DFT results

Crystal & Symmetry & System & Functional & Result \\
\hline
ferroelectric lithium niobate & - & yttrium substituting for niobium (YNb), site fraction 1/8 & PET-OMat-S (machine-learned potential) & ΔE_sub 2.66 eV \\
La4YSe5 & I4/mmm & (110) surface, 8.9 Å film & r²SCAN & workfunction 2.22 eV \\
ZnGeSbP & I212121, #24 & - & HISS & calculated energy gap 1.10 eV \\
ordered In0.5Al0.5P0.5Sb0.5 & P3m1, #156 & (11-20) surface, slab thickness = 4.2 Å & mBEEF & ionization energy 5.74 eV \\
YPt5Al2 & I4/mmm & (100) surface, 8.1 Å film & r²SCAN & calculated energy gap 0.00 eV \\
ordered SrPdSi0.5Ge2.5 & Amm2, #38 & - & PBEsol & cell volume per atom 19.8 Å³/atom \\
HfPt2Ni & P4/mmm, #123 & gold substituting for nickel (AuNi), 25% Au substitution & WC & density of states within about 0.4 eV of the Fermi energy 0.509 states/eV per atom \\
magnesium telluride & - & (010) slab, thickness of about 14 Å, with substitution of the outermost Te by Se & PBEsol & ionization energy 5.62 eV \\
TaWSSe3 & P-3m1, #164 & phosphorus substituting for selenium (PSe) (site 2 of 3), site fraction 1/18 & r²SCAN & density of states within about 0.4 eV of the Fermi energy 0.314 states/eV per atom \\
SrRuPF & P4/nmm & (100) surface, 14.0 Å film & HSE06 & workfunction 3.49 eV \\
PbSn4S5 & I4, #79 & (100) surface, slab thickness = 18.3 Å & PBEsol & EA 3.55 eV \\
tin telluride & P63/mmc, #194 & (10-10) surface, slab thickness = 11.2 Å & PBEsol & average nearest-neighbor distance 3.066 Å; geometric slab thickness excluding atomic radii 9.801 Å; shortest interatomic distance 3.036 Å \\
ZrNb2Mo & P4/mmm & (110) surface, 9.1 Å film & HSE06 & calculated energy gap 0.00 eV \\
ordered Cs0.5K0.25Rb0.25CaBi & I4mm, #107 & - & PBEsol & polycrystalline shear wave velocity 1.358 km s⁻¹; θD^el 129.4 K \\
IrAl3 & P42/mnm & Fe substituting for Ir, 1 in 8 & SevenNet-l3i5+D3(BJ) (machine-learned potential) & ΔE_sub 0.55 eV \\
Y8GaSe4S3 & R-3m, #166 & - & PET-OMAD-S (machine-learned potential) & incompressibility 85 GPa \\